First-principles data

Q: What does DFT (PBEsol) give for Mo₃TaCN in Cm (remark: without LO-TO splitting)?
A: The highest-frequency Γ mode without LO–TO splitting is 695 cm-1.

Q: What does DFT (PBEsol) give for BaLaCu2As2 in P-3m1?
A: The incompressibility is 76 GPa.

Q: What does B3PW91 give for ordered In₀.₈Ga₀.₂P₀.₄Sb₀.₆ in R3m?
A: The computed electronic band gap is 0.0 eV.

Q: What does AM05 give for GaInAlBAs₄ in Pm (remark: doubtful)?
A: The directionally averaged hole effective mass (harmonic mean) is 0.107 m₀.

Task: estimate the PBEsol+SOC result for Au₅Er in F4̄3m.
Answer: density of electronic states g(E) within roughly 0.2 eV on either side of the Fermi level 1.501 states/eV per atom, largest on-site spin moment 2.306 μB and maximum absolute site-resolved orbital moment m_orb 3.443 μB

Task: estimate the DFT (r2SCAN) result for Ga₃Ca₂Ge in Cm.
Answer: bulk resistivity at room temperature 63 μΩ-cm

Q: What does DFT (PBEsol) give for TiVCN in R3̄m?
A: The incompressibility is 307 GPa.

Q: What does MS-B86bl give for NaK₂AsBr₂Cl₄ in I4/mmm (remark: doubtful)?
A: The directionally averaged hole effective mass (harmonic mean) is 2.785 m₀.